r²SCAN+rVV10 predicts that ordered PbS₀.₅Se₀.₅ in Amm2 has a hole mass (harmonic mean over directions) of 0.239 m_e.
PET-OMat-S (machine-learned potential) predicts that the scandium indium aluminum nitride Sc₂InAl₂N₅ in R3̄m (R3̄m ordering, 25% unlike pairs) has a volume of 10.6 Å³/atom.
DFT (r2SCAN) predicts that ordered Sn₀.₃₇₅Ge₀.₆₂₅ in Pm has a lattice constant a of 7.389 Å, a lattice constant b of 4.254 Å, a lattice constant c of 7.426 Å, a density of 5.429 g/cm³, a mean distance to the nearest neighbour of 2.562 Å and a β of the conventional cell of 109.5 °.
DFT (PBEsol) gives Al₄PSbAs₂ in I4̄ ((001) biaxial strain, ε = +0.8%) a volume of 23.9 Å³/atom.
AM05 gives spinel Ni₂ZnO₄ (NM calculation) (remark: doubtful: it includes the strain energy of another functional's geometry) an energy relative to the ferromagnetic start of 59.79 meV per Ni atom.
DFT (PBEsol) gives FeCoCu intermetallic in P3m1 a volume of 10.8 Å³/atom.
PBE+D3(BJ) predicts that Bi2Sb2S3Se3 in R3m (at 1 GPa) (remark: doubtful: the gap is so narrow that the bands may be inverted) has an electron effective mass of 0.18 m_e.
r²SCAN+D3(BJ) predicts that ordered Mg₀.₅Zn₀.₅Cl₂ in P4̄m2 has a lattice constant a of 3.758 Å, a lattice constant c of 10.42 Å, a density of 2.611 g/cm³, a mean distance to the nearest neighbour of 2.307 Å, a shortest distance from Zn to its first shell of neighbours of 2.284 Å and a longest distance from Zn to its first shell of neighbours of 2.284 Å.
DFT (PBEsol) predicts that GeC₇ in P4̄3m ((001) biaxial strain, ε = -0.5%) has a calculated band gap of 2.22 eV.
LAK predicts that NaLaTi2O6 in I-42m has a calculated smallest direct gap of 2.747 eV.
DFT (r2SCAN) predicts that Sr2Sn2VO6 in Cmce has a largest spin moment on one atom of 0.860 μB.
PET-OMAD-S (machine-learned potential) gives Hf₂Si₂PI in P4mm (remark: without LO-TO splitting) a highest zone-center phonon of 358 cm-1.